Simulation summary

When the $\mathrm{V_{N}}^{×}$ defect (next to 3 Ga, 1 Sc and 2 Y) in monoclinic Ga$_2$ScYN$_4$ in P2/m, no. 10 (32-atom cell, from the pure elements) is calculated with r²SCAN (remark: doubtful), the ΔE$_f$ is 2.97 eV. When the $\mathrm{V_{Nb}}^{×}$ defect (site 2 of 3) in monoclinic Nb$_3$Hf$_5$CN$_7$ in Pm, no. 6 (32-atom cell, from the pure elements) is calculated with PET-MAD-S 1.6 (machine-learned potential), the ΔE$_f$ is 1.85 eV. We ran TM on the $\mathrm{O_{i}}^{×}$ defect in trigonal Ge$_3$Si$_7$C$_2$ in P3m1, no. 156 (36-atom cell, from the pure elements) (remark: doubtful: it includes the strain energy of another functional's geometry) and found that its ΔE$_f$ is -3.50 eV. When a neutral Cd vacancy in Mg2CdZnSe4 in P3m1 (32-atom cell, from the pure elements) is calculated with r²SCAN+rVV10, the ΔE$_f$ is 3.75 eV. We ran MS1 on the $\mathrm{Al_{Nb}}^{×}$ defect in cubic AlFeMnNb in F$\bar{4}$3m, no. 216 (32-atom cell, from the pure elements) (remark: doubtful: it includes the strain energy of another functional's geometry) and found that its ΔE$_f$ is -0.46 eV. When the $\mathrm{F_{i}}^{×}$ defect in monoclinic V$_2$MgO$_2$F$_6$ in C2, no. 5 (33-atom cell, from the pure elements) is calculated with r²SCAN, the ΔE$_f$ is -2.57 eV. When the $\mathrm{V_{Ga}}^{×}$ defect (site 5 of 6) in rhombohedral Ga$_6$InP$_7$ in R3m, no. 160 (42-atom cell, from the pure elements) is calculated with r²SCAN+D4 (remark: doubtful: it includes the strain energy of another functional's geometry), the ΔE$_f$ is 4.85 eV. We ran mBEEF on a neutral F interstitial in Tl2PdCuF6 in I4/mmm (30-atom cell, from the pure elements) (remark: doubtful: it includes the strain energy of another functional's geometry) and found that its ΔE$_f$ is -0.22 eV.